Simulation summary

Formula, Space group, Method, Shear modulus (Hill average) [GPa], Young's modulus (Hill average) [GPa], Poisson's ratio (Hill average), Longitudinal speed of sound in a polycrystal [km/s], Transverse speed of sound in a polycrystal [km/s], Elastic Debye temperature [K]
Ag2SnSTe2, Cmc21, PET-OMAD-S (machine-learned potential), 12.49, 34.31, 0.373, 3.229, 1.453, 158.7